Computed values

r2SCAN gives Al4Ni (I4/m, no. 87) ((001)-plane biaxial strain: -1.2%) an a-axis lattice constant of 6.026 Å, a cell length c of 3.867 Å, a D_calc of 3.940 g/cm3, an average nearest-neighbor distance ⟨d_NN⟩ of 2.650 Å, a min. Al–1NN distance of 2.647 Å and a maximum first-shell Al–neighbour separation r_max of 2.769 Å.
r2SCAN predicts that Sn4SiGe3 (R3m) has an a-axis lattice constant of 4.306 Å, a cell length c of 42.55 Å, a D_calc of 5.256 g/cm3, an average nearest-neighbor distance ⟨d_NN⟩ of 2.590 Å, a min. Si–1NN distance of 2.578 Å and a maximum first-shell Si–neighbour separation r_max of 2.610 Å.
r2SCAN gives PtRuBaO6 (P-31c, no. 163) an a-axis lattice constant of 5.278 Å, a cell length c of 11.28 Å, a D_calc of 6.461 g/cm3 and an average nearest-neighbor distance ⟨d_NN⟩ of 2.023 Å.
r2SCAN gives NiTa7 (I4/mmm, no. 139) an a-axis lattice constant of 4.561 Å, a cell length c of 13.21 Å, a D_calc of 16.02 g/cm3, an average nearest-neighbor distance ⟨d_NN⟩ of 2.795 Å, a min. Ni–1NN distance of 2.788 Å and a maximum first-shell Ni–neighbour separation r_max of 2.788 Å.
HSE06+D3 gives CuNCO (P21/m, no. 11) ((001)-plane biaxial strain: -0.75%) an a-axis lattice constant of 3.487 Å, a lattice parameter b of 5.643 Å, a cell length c of 5.877 Å, a D_calc of 3.036 g/cm3, an average nearest-neighbor distance ⟨d_NN⟩ of 1.356 Å and a min. O–1NN distance of 1.179 Å.
r2SCAN predicts that Sr8AuN4 (R-3m) has an a-axis lattice constant of 7.718 Å, a cell length c of 21.64 Å, a D_calc of 4.257 g/cm3 and an average nearest-neighbor distance ⟨d_NN⟩ of 2.652 Å.
HSE06 gives InGaWO6 (P-31c) (-1.5% uniaxial strain along [0001]) an a-axis lattice constant of 5.082 Å, a cell length c of 9.107 Å, a D_calc of 7.570 g/cm3, an average nearest-neighbor distance ⟨d_NN⟩ of 1.951 Å, a min. W–1NN distance of 1.914 Å and a maximum first-shell W–neighbour separation r_max of 1.914 Å.
rev-vdW-DF2 gives EuOBr (europium oxybromide) (P4/nmm, no. 129) (under uniaxial strain of +2.4% in the [001] direction) an a-axis lattice constant of 3.920 Å, a cell length c of 8.032 Å, a D_calc of 6.670 g/cm3, an average nearest-neighbor distance ⟨d_NN⟩ of 2.595 Å, a min. Eu–1NN distance of 2.298 Å and a maximum first-shell Eu–neighbour separation r_max of 2.298 Å. In the lab, unstrained EuOBr (P4/nmm) shows a density of 6.67 g/cm³. In the lab, unstrained EuOBr (PbFCl type, P4/nmm) shows a = 3.924 Å.
r2SCAN predicts that SnIr3La4 (Pmm2, no. 25) (P = 3 GPa) has an a-axis lattice constant of 4.200 Å, a lattice parameter b of 4.446 Å, a cell length c of 10.73 Å, a D_calc of 10.37 g/cm3, an average nearest-neighbor distance ⟨d_NN⟩ of 2.817 Å and an average distance from the Sn site to its 2 nearest neighbors of 2.742 Å.
r2SCAN gives Ga2RuHf6 (P-62m, no. 189) (P = 8 GPa) an a-axis lattice constant of 7.683 Å, a cell length c of 3.244 Å, a D_calc of 13.13 g/cm3, an average nearest-neighbor distance ⟨d_NN⟩ of 2.740 Å and an average distance from the Ru site to its 6 nearest neighbors of 2.597 Å.
PBEsol gives SnGaFe4Os2 (Amm2, no. 38) ((010)-plane biaxial strain: -1.2%) an a-axis lattice constant of 4.225 Å, a lattice parameter b of 5.413 Å, a cell length c of 9.220 Å, a D_calc of 12.48 g/cm3, an average nearest-neighbor distance ⟨d_NN⟩ of 2.527 Å and a min. Os–1NN distance of 2.554 Å.
r2SCAN predicts that Rh4MnTi5 (P4/mmm, no. 123) has an a-axis lattice constant of 2.981 Å, a cell length c of 16.16 Å, a D_calc of 8.159 g/cm3 and an average nearest-neighbor distance ⟨d_NN⟩ of 2.624 Å.